Al-doped polar orthorhombic HfO2 (Pca2₁) with Al on 6.25% of cation sites and charge-compensating vacancies on 1.56% of O sites (0% biaxial strain relative to the polar phase's (001) plane, lowest-energy orientation for this phase, one Hf30Al2O63 SQS cell) was studied in DFT (LDA) (remark: not checked against measurements), where its shortest axis of the pseudocubic unit cell equals 4.959 angstrom, its median of the three pseudocubic lattice parameters equals 4.987 angstrom and its max(a_pc, b_pc, c_pc) equals 5.167 angstrom.

Within r²SCAN+rVV10, a full inhibitor layer of 1-hexyne (bound by BuCCH + H* → C6H11*) on non-crystalline Al2O3 with 7.2 surface OH groups per square nanometer (lateral cell area 1.11 nm², 3.6 molecules per square nanometre) (remark: one patch of a glass that a learned potential made; sensitive to the site; the slab has a lower form; this layer may not form) is found to have a largest gap diameter with the least tightly bound molecule missing of 3.0 angstrom, a vdW surface coverage fraction of 0.91, a largest gap diameter of 1.6 angstrom and a mean height of the topmost atoms of the molecules above the surface of 5.3 angstrom.

Interstitial F in Si2CN4 [Aea2] was studied in r²SCAN with HSE06 band edges (remark: a lower state may be missing; the guest may have taken a host atom's site), where its max. stable charge state q equals 0.00 e.

Within r²SCAN+rVV10, tetragonal ZrO2:Si (P42/nmc, Si at 6.25% of cations) (unstressed, disorder represented by a single Zr30Si2O64 quasirandom cell) is found to have an effective coordination of Si atoms of 4.0, a mean bond distance of Si to its bonded neighbours of 1.676 angstrom, an effective coordination of Zr atoms of 6.5, a mean bond distance of Zr to its bonded neighbours of 2.140 angstrom, an effective coordination of O atoms of 3.0 and a mean bond distance of O to its bonded neighbours of 2.080 angstrom.

wurtzite GaN doped with 25% Dy on the cation sites (zero stress, single Ga36Dy12N48 SQS, homogeneous polarization switching via the nonpolar h-BN-like phase) was studied in r²SCAN+rVV10, where its average displacement of the anions with respect to the cations equals 1.211 angstrom and its path-averaged dynamical charge of the anion equals -3.00 e.

The band of the scissor of OH2 bonded to Al (the lower in wavenumber of 2 such; 2 modes per cell) on AlN(0001) with a full mixed monolayer on the first-layer Al atoms (75% OH, 25% H2O) (in-plane cell area of 1.0 nm²) was studied in rev-vdW-DF2 (remark: not checked against measurements; the slab has an unscreened polarization field), where its absolute IR intensity A per cell (E-field perpendicular to the surface) equals 27 km/mol.

Within rev-vdW-DF2//r²SCAN+rVV10, hexafluoroacetylacetone (enol) adsorbed on amorphous HfO2 with 6.7 OH per nm² (coverage 0.84 per nm², reacted: split into C5HO2F6 (on Hf) and H (on O), 1 O-H bond opened) (remark: not checked against measurements; one small patch, and a learned potential made the glass; other products may be lower) is found to have an E_ads for reactive adsorption from the gas phase (negative if exothermic) of -1.45 eV.

A surface Co atom (bonded to 7 Si, and to Mo of the adsorbate; 0.6 Å below the adsorbate-free surface's top heavy atom) beside reacted Mo(CO)6 (split into C5MoO5 (on Co and Si) and CO (on Co)) on bare CoSi2(111), ending in a Si-Co-Si trilayer (coverage 0.91 per nm²) was studied in PBEsol ΔSCF on r²SCAN+rVV10 geometries (remark: its lab check passed, but had no case like this; other products may be lower), where its Co 2p3/2 core-level shift with respect to the substrate line equals -0.19 eV.

Within DFT (r2SCAN), an interstitial O2 molecule in amorphous In-Ga-Zn oxide (In:Ga:Zn = 1:3:6) (at a site beside a void where it rests at charge 0 as a triplet O2 molecule, with O bonded to no metal, and O bonded to no metal, Fermi level at the conduction band minimum, against O2 gas) (remark: a learned potential made the glass; not checked against measurements, and a related check on crystals missed; without dispersion; one site in one model) is found to have a formation energy in charge state 0 of 0.20 eV, a formation energy in charge state -1 of 0.00 eV and a formation energy in charge state -2 of -0.41 eV.

A Zn atom (bonded to 5 O; to 4 O without the defect; 2.66 Å from the defect) at interstitial H (charge -1; as a hydroxyl; nearest metals In at 2.6 Å, In at 2.6 Å, Zn at 2.7 Å, In at 2.8 Å and In at 2.8 Å) in amorphous phase of In-Ga-Zn-O with 4:1:1 cation stoichiometry was studied in DFT (r2SCAN) (remark: such values missed their lab check; a learned potential made the glass; metals trap two of the electrons, and in HSE06 such forms are almost never as stable as charge +1), where its ⁶⁷Zn NMR quadrupolar coupling parameter C_Q equals 29.6 MHz and its electric field gradient asymmetry parameter equals 0.40.

Within PBEsol (partly with r²SCAN force constants) + T-matrix and Boltzmann transport, a Fe interstitial defect (Fe_i) in magnesium oxide (defect conc. 1E20/cm3, q = +2, 4 unpaired e⁻, excl. free-carrier scattering) (remark: the same calculation in r2SCAN missed its lab check on dopants that give free carriers; the defect's scattering is probably a little low; leaves out scattering by the defect's spin or reorientation) is found to have an avg. phonon-defect relaxation rate 1/τ_def (f = 2 THz) of 560 ns⁻¹, an avg. phonon-defect relaxation rate 1/τ_def (f = 3 THz) of 150 ns⁻¹, an avg. phonon-defect relaxation rate 1/τ_def (f = 4 THz) of 260 ns⁻¹, an avg. phonon-defect relaxation rate 1/τ_def (f = 6 THz) of 230 ns⁻¹, an avg. phonon-defect relaxation rate 1/τ_def (f = 8 THz) of 230 ns⁻¹ and an avg. phonon-defect relaxation rate 1/τ_def (f = 12 THz) of 300 ns⁻¹.

Within r²SCAN+rVV10//rev-vdW-DF2, the reaction Mo((CH3)3CN)2(N(CH3)2)2* → Mo(CH3C(CH2)(CH3)N)((CH3)3CN)(N(CH3)2)2* + H* on Mo(110) precovered with 1.1 (CH3)3CN per nm² (in-plane cell area 1.75 nm²) (remark: the same calculation in rev-vdW-DF2 missed its lab check on clean surfaces' barriers) is found to have a transition-state energy referenced to the vapor-phase reactant of -3.99 eV and a ΔΔE_TS (covered − clean, each vs. gas phase) of 0.48 eV.

the gas-phase dissociative electron attachment e⁻ + MgCl(NHMe) → MgCl⁻ + NHMe was studied in r²SCAN-D4//ωB97X-D3(BJ) (remark: not checked against measurements), where its thermochemical reaction threshold ΔE(0 K) equals 1.46 eV.

Within r²SCAN + transition-state theory, an O vacancy holding two H in amorphous In2O3 (mean over sites) (remark: a learned potential made the glass; not checked against measurements; in r2SCAN it would probably ionise first at some sites) is found to have a log10 of the hop rate (s⁻¹) for the lowest-barrier H jump between metal atoms, charge state 0, 100 °C of 3.3, a log10 of the hop rate (s⁻¹) for the lowest-barrier H jump between metal atoms, charge state 0, 250 °C of 6.0 and a log10 of the hop rate (s⁻¹) for the lowest-barrier H jump between metal atoms, charge state 0, 400 °C of 7.5.

the reaction RuF5* → RuF4* + F* on Al-terminated RuAl(100) was studied in harmonic transition-state theory on optB88-vdW//rev-vdW-DF2 (remark: the same calculation in rev-vdW-DF2 missed its lab check on barriers; it probably has a faster way to split), where its log10(k_1/s⁻¹), forward step, T = 200 °C equals 7.1, its log10(k_1/s⁻¹), forward step, T = 300 °C equals 8.3, its log10(k_1/s⁻¹), forward step, T = 400 °C equals 9.1, its log10(k_rev/s⁻¹) at 300 °C, per site at unit coverages equals -8.8 and its log₁₀ of the surface reaction probability per collision from the gas phase at 300 °C equals 0.0.

Within transition-state theory on r²SCAN+rVV10, the reaction MoO2Cl2 → MoO2Cl* + Cl* at a full inhibitor layer of butanal (bound by butanal → C4H7O* + ½ H2; 5.6 per nm²) on TiN(100) (clean surface) (in-plane cell area 1.78 nm², pressure of the gas 10 Pa) (remark: not checked against measurements; from a constrained structure, not a true saddle; the product can fall back, so it assumes a further step that takes 1 s; the top may be a constrained point on the way into the layer; with estimated vibrations) is found to have a log10(r_net / s⁻¹) per site at 250 °C, competing reactions neglected of -5.4, a log10(r_net / s⁻¹) per site at 400 °C, competing reactions neglected of -7.4 and a log10(r_net / s⁻¹) per site at 550 °C, competing reactions neglected of -8.6.

The substitutional W-P pair (both on Cu sites) in copper [Fm-3m] (3.62 Å pair in a 108-site cell, parent sites 3.57 Å apart, 4 host atoms common to both first shells) was studied in RPBE on rescaled r²SCAN geometries (remark: the same calculation in r2SCAN missed its lab check on indium's pairs in Cu and Ag), where its binding energy of the complex (positive if association is favoured) equals -0.089 eV.

Within r²SCAN-D4/SMD//B3LYP-D4, the aqueous cleavage of the In-O bond of In(OH)2(H2O)-OGa(OH)2(H2O) (a cluster model of an oxide of In, Ga, Zn or Sn, such as IGZO or ITO) by HF with H3O⁺ (3 further explicit waters, etchant at 1 mol/L, its parts already together, a path on which the metal first binds the new group) (remark: this method missed its lab check; the metal has fewer neighbors than in many solids, so may react far more easily than its film; the metal may hold too few waters; ωB97M-V's barriers on metals are below measured ones; forms with a further bridge, which can be much lower, were left out) is found to have a Δ‡G at 25 °C (greatest increase from the reactants or any preceding local minimum) of 50.1 kJ mol⁻¹ and a log10 of the reaction rate per bond in 1/s from the Eyring equation at 25 °C with the preassociated etchant complex at 1 M of 4.0.

Within HSE06 on r²SCAN geometries, an O atom (bonded to 3 Ga; 3.68 Å from the defect) at an O vacancy (charge +2; the missing O was bonded to 1 Ga and 3 Zn; nearest metals Zn at 1.8 Å, Ga at 2.0 Å, Zn at 2.8 Å, Zn at 2.8 Å and In at 3.5 Å) in low-density non-crystalline InGaZnO4 (mass density 5.24 g/cm³) (remark: such values missed their lab check; a learned potential made the glass; includes a lasting rearrangement of the glass) is found to have a C_Q (e²qQ/h) of ¹⁷O of 6.32 MHz.

Within r²SCAN-D4/SMD//B3LYP-D4 with no outer waters, [Sn(HO2)2(OH)4]²⁻(aq) + H2O2(aq) ⇌ [Sn(HO2)3(OH)3]²⁻(aq) + H2O (ligand, in any protonation state: peroxide) (remark: not checked against measurements, and ωB97M-V/SMD's mean absolute error on binding constants is 8.1 log units) is found to have a log K at 25 °C of 1.4.

the Σ9 (114)[1-10] symmetric tilt grain boundary in fcc Au was studied in DFT-PBEsol (remark: not checked against measurements; a lower structure may exist; the work of separation may be too high; may not be converged; may depend on the cell's size), where its ideal work of separation equals 2.08 J m⁻².

an N vacancy with added F near the interface of Al2O3 on GaN(0001) (1.5 Å inside GaN from interface 1, Al2O3/GaN on the (0001) Ga face) was studied in DFT (r2SCAN) (remark: one site in one model; the defect moves or rebonds away from this site; includes a wider rearrangement of the stack; not checked against measurements), where its fluorine binding energy (positive when bound, relative to the free atom) for a charge-conserving reaction at q = +2 equals 4.77 eV, its fluorine binding energy (positive when bound, relative to the free atom) for a charge-conserving reaction at q = +1 equals 3.19 eV, its F binding energy E_b (free-atom reference, E_F at the GaN VBM, positive = bound) equals 3.43 eV, its energy cost of removing the bound F as a free atom with E_F at mid-gap of GaN equals 3.99 eV and its F binding energy relative to the gas-phase atom (positive when bound, electron chemical potential at the GaN CBM) equals 4.30 eV.

Y-doped polar orthorhombic HfO2 (Pca2₁) with Y on 6.25% of cation sites and charge-compensating vacancies on 1.56% of O sites ((001) layer strained biaxially by +2%, random alloy modelled by a single Hf30Y2O63 SQS, no domain walls, long axis as 1 and polarization direction as 3, fluorite taken as the nonpolar reference) was studied in DFT (LDA) (remark: not checked against measurements), where its effective piezoelectric coefficient d33,f of a clamped film along the film normal equals -5.44 pm/V.

Within DFT (LDA), the layered Ruddlesden-Popper perovskite Ca2ZrO4 (stress-free, space group Pbca, the ideal Ruddlesden-Popper cell's axes a ≤ b) (remark: this method missed its lab check) is found to have a lattice parameter along the a axis of 4.006 angstrom, a b-axis length of 4.006 angstrom, a lattice constant c of 11.594 angstrom and a V_f.u. of 93.00 Å³.